formula, space group, theory, atomic volume [Å³/atom]
orthorhombic Co₃Al₂Sn₂, Immm, r²SCAN, 14.8
orthorhombic Cu₂MgSiSeS₃, Pmn2₁, r2SCAN+rVV10, 19.1
NdRhIn2, Cmcm, GGA-PBEsol, 21.9
tetragonal NaAgGa₂O₄, I4̄, r²SCAN, 13.2